Crystal & Case & Theory & Remark & Transition-state energy (relative to the separated reactants) [eV] & Activation barrier (from the adsorbed state) [eV] & Shift of the transition-state energy by the inhibitor (inhibited less uninhibited surface, each at its best site) [eV] \\
\hline
amorphous HfO$_2$ film surface with an areal OH density of 6.7/nm² & reaction Hf(NO3)4 → Hf(NO3)3* + NO3* at a full inhibitor layer of aniline (bound by aniline + OH* → C6H6N* + H2O; 4.2 per nm²), less one molecule per cell,, 1.19 nm² cell & optB88-vdW//r2SCAN+rVV10 & not checked against measurements; from a constrained structure, not a true saddle; one patch of a glass that a learned potential made & -0.40 & 0.59 & 1.70 \\